Calculated properties

pristine InP(110), reaction As4(g) → As4* (adsorption of a growth species), simulation box cross-sectional area: 1.47 nm2 by rev-vdW-DF2//r2SCAN+rVV10 (remark: not checked against measurements) -> Ead (negative if bound) -0.80 eV
Si adatom on Cu(100), 1.7 Si/nm², most stable site by RPBE on rescaled rev-vdW-DF2 geometries (remark: the same calculation in rev-vdW-DF2 missed its lab check on pure metals) -> binding energy of Si relative to bulk Si, negative if exothermic 0.12 eV